First-principles data

When gaseous S3⁻ (doublet, anion of: trisulfur) is calculated with ωB97X-D3(BJ), the bond length d_S–S is 1.973 Å and the S-S-S angle is 114 degrees.